Ta4ZnPd5 (Cmmm) by PET-OMat-S (machine-learned potential) -> bulk modulus 173 GPa
MoReS<sub>3</sub>Te (P3m1) by LDA (VWN) -> density of states within about 0.2 eV of the Fermi level 0.391 states/eV per atom
HgNiBa<sub>2</sub> (R3m), lattice parameters set to Ba<sub>2</sub>NiZn values by DFT-PBEsol -> lowest optical phonon at the zone centre (negative if imaginary) 48.31 cm⁻¹
ZnCdSeTe (Pmm2) by DFT-r2SCAN -> lattice constant a 4.289 Å, lattice constant b 4.345 Å, lattice constant c 6.149 Å, density 5.570 g/cm³, mean distance to the nearest neighbour 2.582 Å, shortest distance from Cd to its first shell of neighbours 2.666 Å